DFT results

| Compound | Space group | System | measured | Method | Remark | Electron band mass [m₀] |
|---|---|---|---|---|---|---|
| carbon dioxide (CO$_2$) | No. 62 | - | - | HSE06+D3 | - | 0.73 |
| ordered Ba$_{0.5}$Ca$_{0.5}$SnO$_3$ | No. 123 | - | - | DFT-r2SCAN | - | 0.22 |
| Pb4MgS3Se2 | I4mm | - | - | DFT-r2SCAN | - | 0.28 |
| BaCu$_2$O$_4$ | No. 88 | - | - | DFT-r2SCAN | doubtful | 7.72 |
| zinc(II) selenide (ZnSe) | No. 160 | (0001) biaxial strain, ε = +0.5% | unstrained ZnSe (phase not stated): electron mass = 0.16 m_e (4.2 K, photoluminescence) | DFT-r2SCAN | - | 0.13 |
| ordered Hg$_{0.25}$Zn$_{0.75}$S | No. 156 | (0001) biaxial strain, ε = +1% | - | DFT-PBEsol | - | 0.12 |
| NaSbV$_4$O$_{12}$ | No. 2 | - | - | vdW-DF-cx | - | 3.63 |
| AgAuCdSiS$_4$ | No. 82 | - | - | AM05 | - | 0.14 |
| ordered Ga$_{0.5}$Al$_{0.5}$Te$_{0.375}$Se$_{0.125}$S$_{0.5}$ | No. 156 | uniaxial ε_[11-20] = -4.5%, ε$_⊥$ = 0 | - | rev-vdW-DF2 | - | 0.44 |
| Ba$_3$Pb$_5$O$_8$ | No. 107 | - | - | DFT-HSE06 | - | 0.82 |
| C$_{12}$H$_4$N$_2$Se$_2$ | No. 2 | - | - | rVV10 | - | 1.61 |
| YAl3O6 | R-3 | - | - | LAK | - | 0.49 |
| Cs3NaS4 | Immm | - | - | DFT-PBEsol | - | 0.51 |
| ordered GaP$_{0.25}$As$_{0.25}$Sb$_{0.5}$ | No. 38 | - | - | DFT-r2SCAN | - | 0.05 |
| half-Heusler ZrPtPb | - | - | - | DFT-PBEsol | - | 0.78 |
| FeSCl$_7$ | No. 1 | - | - | r2SCAN+D3(BJ) | doubtful | 3.93 |